Simulation summary

* AuCuIn(001) slab [Cmcm, orthorhombic], 9.1 Å film: DFT-PBE work function 4.5 eV
* scheelite-type silver perrhenate(001) slab, 11.6 Å film: DFT-r2SCAN electron affinity 5.1 eV
* AlB4GaN6 [P3m1, trigonal]: DFT-PBE elastic constant C13 92.26 GPa, elastic constant C33 771.9 GPa, elastic constant C44 150.8 GPa, Poisson's ratio (Hill average) 0.217, Vickers hardness (empirical estimate) 28.57 GPa
* AlAsGaN(11-20) slab [P3m1, trigonal], 7.0 Å film: DFT-PBE electron affinity 4.0 eV
* PdPtSe2Te2 [Pm, monoclinic], isolated sheet, 1 layer: PBE+D3(BJ) formation energy -0.1 eV/atom
* SSeW [Cm, monoclinic], isolated sheet, 1 layer: rev-vdW-DF2 hole mass (harmonic mean over directions) 0.441 m_e
* Cd3Se4Zn [Pc, monoclinic]: DFT-PBEsol volume 27 Å³/atom
* CdS2Zn [R3m, rhombohedral]: PW91 volume 23 Å³/atom
* MoRuTaW [F-43m, cubic], neutral Ta vacancy, 32-atom cell, from the pure elements: DFT-PBEsol (remark: doubtful) formation energy 2.0 eV
* MoP [P-6m2], (11-20) surface, 8.1 Å film: DFT-PBE mean distance to the nearest neighbour 2.420 Å, distance between the film's outermost nuclei 6.749 Å, shortest distance between two atoms 2.388 Å
* STeTi, neutral Te vacancy in a sheet, under +3% of biaxial strain in its plane, 36-atom cell: DFT-PBE (remark: doubtful) ionization potential 5.0 eV
* CrMo3N6Ti2 [P-31m, trigonal]: MACE-MPA-0 (machine-learned potential) transverse speed of sound in a polycrystal 4.825 km/s, elastic Debye temperature 752.7 K
* yttrium oxide [R-3c, rhombohedral], neutral Y vacancy, 30-atom cell: DFT-PBE mean outward shift of the defect site's first shell of neighbours 0.309 Å, largest shift of a host atom 0.335 Å
* MgO4Zn3(11-20) slab [R3m, rhombohedral], 8.1 Å film: DFT (LDA) (remark: doubtful: it includes the strain energy of another functional's geometry) surface energy 1.3 J/m2
* InN3Sc2 [P-3m1, trigonal]: PET-OMat-S+D3(BJ) (machine-learned potential) formation energy -1.4 eV/atom
* LiNa3O12V4 [C2, monoclinic]: DFT-PBE formation energy -2.3 eV/atom
* Si6TaW2 [C2/m, monoclinic]: PET-OMat-S (machine-learned potential) lowest optical phonon at the zone centre (negative if imaginary) 124.5 cm⁻¹
* O'3-sodium nickel oxide(100) slab [C2/m, monoclinic], 5.0 Å film: HSE03 (remark: doubtful: this k-mesh is coarse for a metal) ionization potential 6.9 eV
* HfO2 [P42/nmc], (101) surface, 11.9 Å film: DFT (LDA) electron affinity 2.9 eV [measured: HfO2 (phase not stated): electron affinity 2.5 eV]
* HfZr3O8 [Pmm2], F substituting for O (site 6 of 6), 1 in 16: DFT-PBE (remark: doubtful: it includes the strain energy of another functional's geometry) substitution energy 1.6 eV
* L12 FePd3 [Pm-3m, cubic], neutral Pd vacancy, 32-atom cell: DFT-PBEsol density of states within about 0.4 eV of the Fermi level 0.959 states/eV per atom, spin polarisation near the Fermi level -44.33 %, net spin moment of the cell 33.19 μB, largest spin moment on one atom 3.280 μB
* HgNa2O2 [I4/mmm, tetragonal]: DFT-PBE formation energy -1.1 eV/atom
* Ga4SSeTe2 [P3m1, trigonal], neutral Ga vacancy (site 1 of 4), 32-atom cell: r2SCAN+rVV10 (remark: doubtful) net spin moment of the cell 0.064 μB, largest spin moment on one atom 0.034 μB
* MgCo6Si4Ge2 [P3m1]: DFT-PBEsol density of states within about 0.4 eV of the Fermi level 0.495 states/eV per atom
* AuCr2FeTe6 [R3, rhombohedral], neutral Cr vacancy (7-fold site), 30-atom cell: DFT-r2SCAN density of states within about 0.4 eV of the Fermi level 0.591 states/eV per atom, spin polarisation near the Fermi level -3.51 %, net spin moment of the cell 22.86 μB, largest spin moment on one atom 3.283 μB
* SSeSn [P3m1, trigonal], isolated sheet, 3 layers: DFT (LDA) (remark: doubtful) ionization potential 6.1 eV
* platinum: DFT-PBE lattice constant a 3.967 Å, density 20.75 g/cm³, mean distance to the nearest neighbour 2.805 Å, shortest distance between two atoms 2.805 Å [measured: a = 3.92 Å (cubic), density 21.37 g/cm³ (298 K)]
* MoSeTe [P-6m2, hexagonal], neutral Mo interstitial, under -0.75% of biaxial strain in the (0001) plane, 24-atom cell, from the pure elements: MACE-MPA-0 (machine-learned potential) (remark: doubtful: it includes the strain energy of another functional's geometry) formation energy 2.6 eV
* rock-salt hafnium carbide [Fm-3m, cubic]: PET-MAD-S 1.6 (machine-learned potential) bulk modulus 220 GPa [measured: bulk modulus 241 GPa (298 K)]
* BiBr2O2Sb [Imma, orthorhombic]: PBE+D3(BJ) electron effective mass 0.39 m_e
* Al2Ga3P5(11-20) slab [R3m, rhombohedral], 5.8 Å film: DFT-PBE surface energy 0.9 J/m2
* In5P3Sb2 [Imm2, orthorhombic]: PET-OMAD-S (machine-learned potential) bulk modulus 53 GPa